Calculated properties

PBEsol predicts that antifluorite lithium sulphide has a lattice constant a of 5.692 Å, a ρ_calc of 1.655 g/cm^3, a ⟨dNN⟩ of 2.465 Å and a separation of the closest pair of atoms of 2.465 Å. In experiments on it, a = 5.72 Å (cF12) and the density is 1.63 g/cm³ (fluorite, X-ray).
HSE06 predicts that the AsClMg2 (11-20) surface in R3m (8.7 Å film) has a calculated smallest valence-to-conduction band gap at the same k-point of 1.676 eV.
LDA predicts that Mo2S3Se3W in Cm has a directionally averaged hole effective mass (harmonic mean) of 0.742 m_0.
HSEsol gives a two-dimensional structure of scandium iron chloride ScFeCl6 in R3 (2 layers) a VBM depth below vacuum of 8.83 eV.
PBEsol predicts that a two-dimensional structure of AlGaSSe (remark: doubtful) has an electron affinity of 3.87 eV.
PBE predicts that the lanthanum yttrium zirconium oxide La3YZr4O14 in R-3m has a formation energy from the elements of -3.50 eV atom⁻¹.
CHGNet 0.3.0 (machine-learned potential) predicts that CoNiO6TiZr in R3 has a Debye temperature ΘD from the average sound velocity of 409.5 K.
r²SCAN+D3(BJ) predicts that Al2In2OS5 in C2 has a V/N of 17.7 Å³ per atom.
PBEsol predicts that a two-dimensional structure of Ge5MgO6 (remark: doubtful) has an electron affinity of 3.29 eV.
PBEsol gives a N dopant on a C site (NC) (site 4 of 5) in C5Si4Sn in P3m1 (1 in 15) (remark: doubtful: it includes the strain energy of another functional's geometry) a substitution energy E_sub of -0.30 eV.
AM05 gives the Na4SSe (101) surface in P4/mmm (7.7 Å film) a VBM depth below vacuum of 3.74 eV.
PBEsol+D3(BJ) predicts that a Zn dopant on a Ga site (ZnGa) in a sheet of gallium(II) selenide (GaSe) (1 in 18) (remark: doubtful) has an electron work function of 5.37 eV.
bond-order (force field) predicts that Cd4SeTe3 in P-43m has a V/N of 32.3 Å³ per atom.
WC predicts that intermetallic NbMo2 in P-3m1 (remark: doubtful: it includes the strain energy of another functional's geometry) has a formation energy from the elements of -0.08 eV atom⁻¹.
LDA gives a Bi dopant on a Si site (BiSi) in fluorite-type cobalt disilicide in Fm-3m (1 in 16) a lattice constant a of 5.355 Å, a mean dopant-site bond length (CN = 4) of 2.433 Å and a per-atom volume change ΔV/V0 of 4.697 %.
MACE-MPA-0 (machine-learned potential) gives Ge3N3P5Sn3 in P-6 (remark: doubtful: it relaxed to a cell whose proportions differ from the given one's by over 8%) an elastic constant C44 of 13.98 GPa, a highest Γ-point phonon frequency of the simulation cell of 510.0 cm⁻¹ and a formation energy referenced to the P-6 phases of Sn3Ge3N8 and Sn3Ge3P8 of 211.5 meV per atom.
PW91 predicts that a two-dimensional structure of Al6SSe5 has an electron affinity of 3.91 eV.
PBEsol gives the CNTi4 (100) surface in I-4m2 (6.2 Å film) a density of states N(E) averaged over approximately EF ± 0.2 eV of 0.727 states/eV per atom.
PET-OMat-S (machine-learned potential) predicts that a neutral La interstitial in La3AgSiS7 in P63 (24-atom cell, from the pure elements) has a formation energy E_f of 0.87 eV.
LDA gives a Ta dopant on a Zr site (TaZr) (site 2 of 2) in hafnium zirconium oxide HfZr3O8 in P-4m2 (8.33% Ta) (remark: doubtful: the moment doesn't fit the electron count, so bands are partly filled on this k-mesh) a total magnetic moment per cell of 0.778 Bohr magnetons and a maximum local spin moment of 0.459 Bohr magnetons.
r2SCAN gives the (11-20) surface of In3P2As in P3m1 (8.3 Å film) (remark: doubtful: it includes the strain energy of another functional's geometry) a γ_surf of 0.64 J/m^2.
r2SCAN predicts that Si substituting for As in NiAsSe in P213 (1 in 8) has a density of states N(E) averaged over approximately EF ± 0.4 eV of 0.459 states/eV per atom.
r2SCAN predicts that intermetallic Mn3Ir in P63/mmc (remark: doubtful: the run may have ended in a false, metastable or unconverged electronic or spin state) has a density of states N(E) averaged over approximately EF ± 0.4 eV of 1.015 states/eV per atom.
PBE gives PbCdSSe in R3m a lowest zone-center optical phonon frequency (negative if imaginary) of 53.58 cm⁻¹.